Simulation summary

According to RPBE//r²SCAN+rVV10, the reaction O-Ta(NtBu)(NEt2)2* + H2O → O-Ta(NtBu)(NEt2)(OH)* + HNEt2 (co-reactant's ligand exchange; following O-H* + Ta(NtBu)(NEt2)3 → O-Ta(NtBu)(NEt2)2* + HNEt2; the grafted Ta is bonded to one O and two OH of the surface) on hydroxylated α-Al2O3(0001) with 15.3 bridging OH per nm² (computational cell spanning 1.37 nm^2) (remark: not checked against measurements; includes a rearrangement after desorption) has a desorption energy E_des of the gaseous product of -1.80 eV.
According to hybrid DFT (HSE06), a Ru-on-Ge substitution (Ru_Ge) in Ge4SeS3 (space group P-1, no. 2) (atomically ordered alloy, substitution at the 2i Wyckoff site, 3 neighbouring S atoms, average site–S distance 2.44 Å) (remark: a charge may not be stable) has a 300 K emission peak width (FWHM) for capture of a VBM hole by the -1 charge state of 0.37 eV.
According to r²SCAN on r²SCAN+rVV10 geometries, the 180° domain wall on (11-20) in wurtzite Al0.667Mg0.167Hf0.167N (the armchair inversion boundary, one random arrangement of 240 sites) (remark: not checked against measurements) has a wall energy of 238 mJ/m² and a mean energy barrier for one-step propagation of a planar domain wall of 159 mJ/m².
At the rev-vdW-DF2 level, Si2Cl6 adsorbed on an IrSi(011) slab (axes b < a < c), Si-terminated and precovered with 19.1 Ir per nm² (periodic surface cell of 1.57 square nanometres) (remark: this method missed its lab check on clean surfaces; the surface itself rearranges; it binds differently on the clean surface) shows an adsorption energy relative to that on the clean surface (positive = destabilized) of -0.29 eV.
At the hybrid DFT (HSE06) level, the N-As pair (N_O–As_Ge) in rutile germanium(IV) oxide (charge +1, spin 1/2, about Cs symmetry, nucleus: As with 5 O at 1.81 to 1.86 Å and 1 N at 1.88 Å, part of the defect, 1.88 Å from the atom with the most spin) (remark: the isotropic part lacks core polarization; in a test radical the isotropic part was over 25% off the all-electron value) shows a principal HFCC A(⁷⁵As), smallest in magnitude of -98.0 MHz, a principal HFCC A(⁷⁵As), intermediate in magnitude of -102 MHz and a ⁷⁵As A-tensor principal value A3 (ordered by increasing magnitude) of -113 MHz.
At the DFT (r2SCAN) level, interstitial Pd (Pd_i) in periclase (magnesium monoxide) (lowest-energy structure on the migration pathway) (remark: not checked against measurements) shows a minimum principal component of the elastic dipole tensor for q = 0 (positive = expansive) of 22.3 eV, a second-largest principal component of the elastic dipole tensor for charge state 0 (positive if the defect expands the lattice) of 35.4 eV and a maximum eigenvalue of the elastic dipole tensor Pij for q = 0 (positive = expansive) of 44.4 eV.
According to DFT (r2SCAN), an O atom (bonded to 3 Ga; 2.99 Å from the defect) at an O vacancy holding one H (charge -1; as H on metal; the missing O was bonded to 3 Ga; nearest metals Ga at 1.5 Å, Ga at 1.5 Å, Ga at 1.8 Å, Ga at 3.3 Å and Ga at 3.5 Å) in amorphous Ga-Zn oxide (Ga:Zn = 5:1) (remark: such values missed their lab check; a learned potential made the glass; metals trap two of the electrons) has a ¹⁷O C_Q of 3.48 MHz and an asymmetry parameter of the nuclear quadrupole interaction of 0.38.
At the PBEsol on r²SCAN geometries level, N on O's site (0.7 Å outside the electrode's outer plane; nearest its centre are N at 0.0 Å, N at 1.4 Å and Ti at 2.0 Å) in a stack of TiN(001)/m-ZrO2(010)/TiN(001) stack with 5.5 extra O atoms per nm² (remark: atoms' shifts narrowly missed their lab check; one small model of the interface; includes a wider rearrangement of the stack; atoms move off their sites) shows an initial-state N 1s BE with the defect minus that without it, for one atom 1.4 Å from the defect center of 0.62 eV, an initial-state Ti 2p core-level shift (CLS) in binding energy due to the defect for a single atom at 2.0 Å from its centre (lower in value of 2 inequivalent sites there) of -0.74 eV, a defect-induced Ti 2p XPS binding energy shift in the initial-state approximation for the one atom of the higher-valued of 2 types located 2.0 Å from the center of the defect of -0.58 eV, an initial-state O 1s BE with the defect minus that without it, for one atom 2.3 Å from the defect center of 0.07 eV, an initial-state Zr 3d BE with the defect minus that without it, for one atom 2.3 Å from the defect center of 0.28 eV and a defect-induced ΔEB(O 1s) (initial state, one atom 2.8 Å from the defect center, 3rd highest of 3 distinct values there) of -0.29 eV.
According to ωB97M-V//ωB97X-D3(BJ), the gas-phase oxidative addition Ir(EtCp) + SiHCl3 → IrH(SiCl3)(EtCp) (remark: this method missed its lab check on transition metals' reaction enthalpies; strong spin-orbit coupling is left out; an atom bridges the metal and another atom in the product) has a ΔrH(298 K) of -361.7 kJ/mol, a reaction Gibbs energy ΔrG at 100 °C and 1 bar of -285.7 kJ/mol, a reaction Gibbs energy ΔrG at 200 °C and 1 bar of -264.5 kJ/mol, a reaction Gibbs energy ΔrG at 300 °C and 1 bar of -243.4 kJ/mol and a reaction Gibbs energy ΔrG at 400 °C and 1 bar of -222.3 kJ/mol.
At the DD-PBE0 on HSE06 geometries level, a Co-on-Ti substitution (Co_Ti) in tetragonal strontium titanium trioxide (space group I4/mcm, no. 140) (charge 0, spin 1/2, about C1 symmetry, nucleus: O with 1 Co at 1.91 Å, 1 Ti at 1.98 Å and 4 Sr at 2.66 to 2.77 Å, 1.91 Å from the atom with the most spin) (remark: some of the distortion may be the host's own) shows an a_iso(¹⁷O) of 0.29 MHz, an electron–nuclear dipolar coupling constant T for ¹⁷O (A∥ = A_iso + 2T) of 5.06 MHz, a ¹⁷O NQCC of -6.34 MHz and a Voronoi atomic spin population ρ of -0.037 electrons.
At the harmonic transition-state theory on optB88-vdW//rev-vdW-DF2 level, the reaction Si2Cl6* → 2 SiCl3* on Si-terminated tetragonal MoSi2(112) precovered with 3.2 N(CH3)2 per nm² (periodic surface cell of 1.24 square nanometres) (remark: the same calculation in rev-vdW-DF2 missed its lab check on clean surfaces' barriers; DFT didn't follow the whole path; may be too fast, as any rise to the separated fragments isn't counted; further bonds break past the saddle) shows a log10 of the rate constant of the forward reaction in s⁻¹ at 200 °C of -6.0, a log10 of the rate constant of the forward reaction in s⁻¹ at 300 °C of -3.0, a log10 of the rate constant of the forward reaction in s⁻¹ at 400 °C of -0.9 and a common logarithm of the reaction probability per surface collision from the gas phase at 300 °C, layer blocking not included of -13.2.
At the HSE06 on r²SCAN geometries level, a Zn atom (bonded to 4 O at 1.92 to 2.06 Å) in amorphous Ga-Zn oxide (Ga:Zn = 2:1) (defect-free, quenched sample 7) (remark: such values missed their lab check; a learned potential made the glass) shows a ⁶⁷Zn quadrupolar coupling constant C_Q of 16.9 MHz.